Computed values

compound; system; functional; remark; result
CH3CH(CH3)C(CH3)CH3(ads) on RuAl(100) with Al termination; -; rev-vdW-DF2; -; "nearest surface Al distance from adsorbate C 2.12 angstrom; longest C-C bond length in the adsorbate 1.56 angstrom"
C2H5 adsorbate on the NiAl(110) slab with mixed Al–Ni termination and a pre-existing adlayer of 4.3 CN units per nm²; supercell area of 0.94 nm²; rev-vdW-DF2; the search may have missed a lower arrangement of the layer; "nearest surface Al distance from adsorbate C 2.05 angstrom; r(C–H) within the adsorbate 1.10 angstrom; intra-adsorbate C–C bond length 1.53 angstrom"
C2H2 adsorbate on the aluminum-terminated (001) face of θ-CuAl2; -; rev-vdW-DF2; -; "nearest surface Al distance from adsorbate C 2.00 angstrom; r(C–H) within the adsorbate 1.10 angstrom; intra-adsorbate C–C bond length 1.40 angstrom"
CH3NCH adsorbed on Al-terminated γ-TiAl(110); -; rev-vdW-DF2; -; "nearest surface Al distance from adsorbate C 2.03 angstrom; nearest surface Ti distance from adsorbate C 2.17 angstrom; nearest surface Ti distance from adsorbate H 1.95 angstrom; nearest surface Al distance from adsorbate N 1.93 angstrom; nearest surface Ti distance from adsorbate N 2.29 angstrom; longest C–H bond in the adsorbed species 1.17 angstrom"
C2H2/α-Al2O3(0001) (clean surface); not dissociated, surface concentration 0.73E14 cm-2; r²SCAN+rVV10; -; "minimum C-Al distance between adsorbate C and surface Al 1.92 angstrom; minimum C-O distance between adsorbate C and surface O 1.46 angstrom; largest change in d(C–C) from the free to the adsorbed molecule 0.125 angstrom; largest change in C-H bond length on adsorption 0.017 angstrom"
CH2C adsorbed on Al/Sc-terminated Al3Sc(111); -; rev-vdW-DF2; -; "nearest surface Al distance from adsorbate C 2.05 angstrom; nearest surface Sc distance from adsorbate C 2.25 angstrom; intra-adsorbate C–C bond length 1.35 angstrom; r(C–H) within the adsorbate 1.10 angstrom"
CCC(ads) on Al3Ti(110) with Al termination; -; rev-vdW-DF2; -; "nearest surface Al distance from adsorbate C 1.97 angstrom; nearest surface Ti distance from adsorbate C 2.29 angstrom; intra-adsorbate C–C bond length 1.31 angstrom"
CH3N(CH2)CH3(ads) on Al3Ta(110) with Al termination; -; rev-vdW-DF2; -; "nearest surface Al distance from adsorbate C 2.06 angstrom; nearest surface Al distance from adsorbate N 2.07 angstrom; longest C–N bond in the adsorbed species 1.51 angstrom"
CCN adsorbed on Al/Ir-terminated IrAl(110); -; rev-vdW-DF2; -; "nearest surface Al distance from adsorbate C 1.98 angstrom; nearest surface Ir distance from adsorbate C 2.10 angstrom; intra-adsorbate C–C bond length 1.39 angstrom; r(C–N) within the adsorbate 1.18 angstrom"